Computed values

hexagonal UPt3(0001), 7.4 Å thick film
functional: r2SCAN
remark: doubtful: the cell isn't fully relaxed
work function φ: 4.37 eV

anti-NiAs-type RhB(10-10), 5.8 Å thick film
functional: r2SCAN+rVV10
work function φ: 4.48 eV

Cr2Rh5 [C2/c], (001) surface, 10.1 Å film
functional: PBEsol
work function φ: 4.56 eV

orthorhombic Pt3Au(110) [Pmmm], 4.6 Å thick film
functional: r2SCAN+SOC
work function φ: 5.62 eV

VPt3Zn2, (110) surface slab, ~8 Å thick ({110} of the parent tetragonal lattice), outermost Pt replaced by Pd
functional: HSE06
work function φ: 4.43 eV

tetragonal ScHfRhZn(110) [P4mm], 9.1 Å thick film
functional: r2SCAN
work function φ: 3.94 eV

TaWS3Se, atomically thin sheet
functional: HSE06
remark: doubtful
work function φ: 5.71 eV

L12 MgPt3(111), 4.5 Å thick film
functional: HSE06
work function φ: 4.81 eV

Sr3AgIn, (001) surface slab, ~11 Å thick ({110} of the parent tetragonal lattice), outermost In replaced by Tl
functional: HISS
work function φ: 2.97 eV

MoCr [Pm-3m], (110) surface, 12.7 Å film
functional: HSE12s
work function φ: 4.75 eV

Mg8PdAu2 [Immm], (001) surface, 18.7 Å film
functional: PBEsol
work function φ: 3.92 eV

orthorhombic WPt2Ge3(110) [Pmc2_1], 10.1 Å thick film
functional: PBEsol
work function φ: 4.74 eV